Computed values

Crystal	Space group	Case	Functional	Remark	Transition level above valence band (-1/-2) [eV]	Transition level below conduction band (-1/-2) [eV]
Al7BN8	Cm	Fe substitutional on Al (FeAl), chemically ordered alloy, 4b site, 4 N neighbors, mean bond length 1.90 Å	DD-RSH-CAM	less sure for a partly filled d or f shell; a charge may not be stable; the carriers may be the host's own; this method missed its lab check	5.63	0.27